α-cristobalite SiO2(101) with single silanols (one OH per surface Si) at 4.9 per nm², reaction O-SiMe3* + SiH2Cl2 → O-SiH2Cl* + SiMe3Cl (inhibitor's displacement; following O-H* + SiMe3(NMe2) → O-SiMe3* + HNMe2; the grafted Si is bonded to one O of the surface), 1.63 nm² cell by transition-state theory on HSE06-D3(BJ)//r2SCAN+rVV10 (remark: not checked against measurements) => log10 of the rate of crossing the barrier in s⁻¹ (from the gas at 1 Torr, per free site, 100 °C) -25.5, log10 of the rate of crossing the barrier in s⁻¹ (from the gas at 1 Torr, per free site, 200 °C) -20.2, log10 of the rate of crossing the barrier in s⁻¹ (from the gas at 1 Torr, per free site, 300 °C) -16.8, log10 of the rate of crossing the barrier in s⁻¹ (from the gas at 1 Torr, per free site, 400 °C) -14.3, log10 of the rate constant of crossing the barrier in s⁻¹ (from the adsorbed state, 100 °C) -20.5, log10 of the rate constant of crossing the barrier in s⁻¹ (from the adsorbed state, 200 °C) -13.9
otherwise H-covered Si(001)-2×1, reaction Si2H6(g) → SiH3* + SiH3* (dissociative adsorption) at the two atoms of one dimer (bare Si and bare Si), 2.36 nm² cell by transition-state theory on HSE06-D3(BJ)//r2SCAN+rVV10 with a ωB97M-V cluster correction (remark: r2SCAN+rVV10 missed its lab check on barriers) => log10 of the rate of crossing the barrier in s⁻¹ (from the gas at 1 Torr, per free site, 400 °C) 0.5, log10 of the rate of crossing the barrier in s⁻¹ (from the gas at 1 Torr, per free site, 600 °C) 1.0, log10 of the rate of crossing the barrier in s⁻¹ (from the gas at 1 Torr, per free site, 800 °C) 1.3, log10 of the rate of crossing the barrier in s⁻¹ (from the gas at 1 Torr, per free site, 1000 °C) 1.6, log10 of the rate constant of crossing the barrier in s⁻¹ (from the adsorbed state, 400 °C) 7.6, log10 of the rate constant of crossing the barrier in s⁻¹ (from the adsorbed state, 600 °C) 8.8
Si0.5Ge0.5(001) 2×1 surface with spectator H adatoms away from the reaction site, its in-plane lattice fixed to that of Si (−2.0% strain), reaction SiHCl3(g) → SiHCl2* + Cl* (dissociative adsorption; SiHCl2 goes to the Ge atom and Cl to the Si atom) at the two atoms of one dimer (bare Si and bare Ge), 2.36 nm² cell by transition-state theory on rev-vdW-DF2//r2SCAN+rVV10 (remark: r2SCAN+rVV10 missed its lab check on barriers; a barrierless path may exist; one random arrangement of the alloy) => log10 of the rate of crossing the barrier in s⁻¹ (from the gas at 1 Torr, per free site, 400 °C) 0.8, log10 of the rate of crossing the barrier in s⁻¹ (from the gas at 1 Torr, per free site, 600 °C) 0.9, log10 of the rate of crossing the barrier in s⁻¹ (from the gas at 1 Torr, per free site, 800 °C) 1.0, log10 of the rate of crossing the barrier in s⁻¹ (from the gas at 1 Torr, per free site, 1000 °C) 1.1, log10 of the rate constant of crossing the barrier in s⁻¹ (from the adsorbed state, 400 °C) 9.1, log10 of the rate constant of crossing the barrier in s⁻¹ (from the adsorbed state, 600 °C) 9.7
β-Si3N4(0001) substrate with reactive-site densities of 6.0 NH2/nm² and 6.0 NH/nm², reaction N-H* + InMe3 → N-InMe2* + CH4 (first ligand exchange), 1.50 nm² cell by transition-state theory on rev-vdW-DF2//r2SCAN+rVV10 (remark: r2SCAN+rVV10 missed its lab check on barriers) => log10 of the rate of crossing the barrier in s⁻¹ (from the gas at 1 Torr, per free site, 100 °C) -5.1, log10 of the rate of crossing the barrier in s⁻¹ (from the gas at 1 Torr, per free site, 200 °C) -4.1, log10 of the rate of crossing the barrier in s⁻¹ (from the gas at 1 Torr, per free site, 300 °C) -3.5, log10 of the rate of crossing the barrier in s⁻¹ (from the gas at 1 Torr, per free site, 400 °C) -3.0, log10 of the rate constant of crossing the barrier in s⁻¹ (from the adsorbed state, 100 °C) -2.5, log10 of the rate constant of crossing the barrier in s⁻¹ (from the adsorbed state, 200 °C) 0.8
otherwise hydrogen-terminated 4H-SiC(0001) surface with steps one bilayer high, reaction CH3Cl(g) → CH3* + Cl* (dissociative adsorption; CH3 goes to the C atom and Cl to the Si atom) at an atom of a step's edge and a top atom bonded to it (bare C and bare Si), 2.62 nm² cell by transition-state theory on RPBE//r2SCAN+rVV10 (remark: r2SCAN+rVV10 missed its lab check on barriers) => log10 of the rate of crossing the barrier in s⁻¹ (from the gas at 1 Torr, per free site, 1100 °C) 1.5, log10 of the rate of crossing the barrier in s⁻¹ (from the gas at 1 Torr, per free site, 1350 °C) 2.0, log10 of the rate of crossing the barrier in s⁻¹ (from the gas at 1 Torr, per free site, 1600 °C) 2.3
AlN (10-10) surface, otherwise clean, reaction In(CH3)3(g) + NH2* → NH(In(CH3)2)* + CH4(g) (exchange with a surface group; the two bonds swap partners) at a surface Al atom, a neighbouring N bears H, 1.23 nm² cell by transition-state theory on HSE06-D3(BJ)//r2SCAN+rVV10 (remark: not checked against measurements; the reference surface relaxed to a lower form; the surface rearranged as it relaxed) => log10 of the rate of crossing the barrier in s⁻¹ (from the gas at 1 Torr, per free site, 1100 °C) 2.3, log10 of the rate of crossing the barrier in s⁻¹ (from the gas at 1 Torr, per free site, 1350 °C) 2.0, log10 of the rate of crossing the barrier in s⁻¹ (from the gas at 1 Torr, per free site, 1600 °C) 1.7, log10 of the rate constant of crossing the barrier in s⁻¹ (from the adsorbed state, 1100 °C) 6.8, log10 of the rate constant of crossing the barrier in s⁻¹ (from the adsorbed state, 1350 °C) 7.8, log10 of the rate constant of crossing the barrier in s⁻¹ (from the adsorbed state, 1600 °C) 8.5
alpha-AlF3 (01-12), 6-fold coordinated site, ligand transfer F* + CCl4 → Cl* + CFCl3, which hands Cl to a top Al atom (originally bonded to 6 F), 1.92 nm² cell by transition-state theory on rev-vdW-DF2//r2SCAN+rVV10 (remark: r2SCAN+rVV10 missed its lab check on barriers; a higher saddle may lie on the way; the barrier may be largely the molecule's release from another site; the saddle may be that of another motion) => log10 of the rate of crossing the barrier in s⁻¹ (from the gas at 1 Torr, per free site, 150 °C) -2.0, log10 of the rate of crossing the barrier in s⁻¹ (from the gas at 1 Torr, per free site, 250 °C) -1.3, log10 of the rate of crossing the barrier in s⁻¹ (from the gas at 1 Torr, per free site, 350 °C) -0.8, log10 of the rate constant of crossing the barrier in s⁻¹ (from the adsorbed state, 150 °C) 4.1, log10 of the rate constant of crossing the barrier in s⁻¹ (from the adsorbed state, 250 °C) 5.7, log10 of the rate constant of crossing the barrier in s⁻¹ (from the adsorbed state, 350 °C) 6.9
clean Ge(001)-(2×1) surface, reaction C2H4(g) → C2H4* (addition to dangling bonds; one C atom bonds to each site) at neighbouring atoms of two dimers in one row (bare Ge and bare Ge), 2.56 nm² cell by transition-state theory on HSE06-D3(BJ)//r2SCAN+rVV10 (remark: r2SCAN+rVV10 missed its lab check on barriers) => log10 of the rate of crossing the barrier in s⁻¹ (from the gas at 1 Torr, per free site, 300 °C) 3.7, log10 of the rate of crossing the barrier in s⁻¹ (from the gas at 1 Torr, per free site, 400 °C) 3.5, log10 of the rate of crossing the barrier in s⁻¹ (from the gas at 1 Torr, per free site, 500 °C) 3.3, log10 of the rate constant of crossing the barrier in s⁻¹ (from the adsorbed state, 300 °C) 8.6, log10 of the rate constant of crossing the barrier in s⁻¹ (from the adsorbed state, 400 °C) 9.1, log10 of the rate constant of crossing the barrier in s⁻¹ (from the adsorbed state, 500 °C) 9.5
bare In0.5Ga0.5As(110) surface, reaction PH3(g) → PH2* + H* (dissociative adsorption; PH2 goes to the Ga atom and H to the As atom) at two bonded surface atoms (bare Ga and bare As), 1.46 nm² cell by transition-state theory on rev-vdW-DF2//r2SCAN+rVV10 (remark: r2SCAN+rVV10 missed its lab check on barriers; one random arrangement of the alloy) => log10 of the rate of crossing the barrier in s⁻¹ (from the gas at 1 Torr, per free site, 400 °C) -2.7, log10 of the rate of crossing the barrier in s⁻¹ (from the gas at 1 Torr, per free site, 550 °C) -1.7, log10 of the rate of crossing the barrier in s⁻¹ (from the gas at 1 Torr, per free site, 700 °C) -0.9, log10 of the rate constant of crossing the barrier in s⁻¹ (from the adsorbed state, 400 °C) 3.3, log10 of the rate constant of crossing the barrier in s⁻¹ (from the adsorbed state, 550 °C) 5.0, log10 of the rate constant of crossing the barrier in s⁻¹ (from the adsorbed state, 700 °C) 6.1